Computed values

| Compound | Space group | System | Functional | Average nearest-neighbor distance [Å] | Geometric slab thickness excluding atomic radii [Å] | Minimum distance between any two atoms [Å] |
|---|---|---|---|---|---|---|
| tetragonal Ni2 Ti3 W1(110) | #123 | 6.6 Å slab | r²SCAN | 2.537 | 4.410 | 2.406 |